{"compound": "BaRuBe12", "space_group": "#226", "method": "r²SCAN", "volume [Å³/atom]": 11.7}
{"compound": "Zr2InB2", "space_group": "P-6m2", "method": "r²SCAN", "shear strain at the peak stress [%]": 10, "ideal shear strength of the (001) planes along a [GPa]": 5.8}
{"compound": "MgZrTe3", "space_group": "Pc", "method": "r2SCAN+rVV10", "formation energy [eV/atom]": -1.00}
{"compound": "Ti3V2Co2B12", "space_group": "#71", "method": "r²SCAN", "volume [Å³/atom]": 8.1}